First-principles data

The (100) surface of rutile NiF2 (P42/mnm) (ending in F over Ni, from the bulk band edges) was studied in r2SCAN+U, where its ionisation energy equals 8.9 eV. The (100) surface of RuGa3 (P42/mnm) (ending in 2 Ga over RuGa2, from the bulk band edges) was studied in DFT (r2SCAN), where its ionisation energy equals 4.5 eV. Within hybrid DFT (HSE06), a (11-2) slab of WSr2O5 (C2/c) (top layer O, then 2 O, 2 O and 2 Sr, from the bulk band edges) is found to have an ionisation energy of 6.8 eV. A (110) slab of K3BP2 (C2/c) (top layer KP, then K, from the bulk band edges) was studied in r2SCAN+rVV10, where its ionisation energy equals 3.1 eV. A (10-1) slab of CrRbO3Cl (P21/c) (top layer Cl, then a half-occupied layer of O and CrO, from the bulk band edges) was studied in hybrid DFT (HSE06), where its ionisation energy equals 8.8 eV. Within hybrid DFT (HSE06), a (001) slab of C4H14Br4N2Pb (P-1) (top layer 2 H, then 2 H and N, from the bulk band edges) is found to have an ionisation energy of 5.5 eV. A (010) slab of GaAgO2 (Pna21) (top layer O, then AgGa, from the bulk band edges) was studied in DFT (r2SCAN), where its ionisation energy equals 6.6 eV. A (11-20) slab of ternary skutterudite Rh2Ge3Se3 (R-3) (top layer Se, then Ge, from the bulk band edges) was studied in DFT (r2SCAN), where its ionisation energy equals 4.8 eV.